SiGe (F-43m) with V on 1.56% of the Si sites (3.7×10²⁰ cm⁻³), ordered alloy, periodic array of neutral dopants, at the undoped r2SCAN lattice, no spin-orbit coupling by LAK on r²SCAN geometries (remark: not checked against measurements) -> average energy of the majority-spin V d states in the valence band relative to the VB edge -0.48 eV, bottom of the majority-spin V d level in the valence band (above the valence band edge) -1.14 eV, highest energy of the majority-spin V d-derived level in the valence band, above the VBM -0.25 eV, majority-spin V d-level occupancy in the VB 100 %, share on V of the majority-spin V d level in the valence band 55 %
Si3Ge (P-4m2) with V on 2.08% of the Si sites (7.5×10²⁰ cm⁻³), ordered alloy, periodic array of neutral dopants, site beside 2 Si and 2 Ge, at the undoped r2SCAN lattice, site symmetry mm2, no spin-orbit coupling by r2SCAN (remark: not checked against measurements; another form is close in energy, and other methods may prefer it) -> average energy of the majority-spin V d states in the valence band relative to the VB edge -0.58 eV, bottom of the majority-spin V d level in the valence band (above the valence band edge) -1.29 eV, highest energy of the majority-spin V d-derived level in the valence band, above the VBM -0.23 eV, majority-spin V d-level occupancy in the VB 100 %, share on V of the majority-spin V d level in the valence band 51 %